Computed values

compound, space group, case, method, vdW-corrected r2SCAN ω_min over optical modes at Γ and cell-doubling modes [1/cm]
AgScSe2, "R3m, rhombohedral", element: Ag, r²SCAN+rVV10, 14
stannite-type Cu2ZnSiTe4, -, -, r²SCAN+rVV10, 39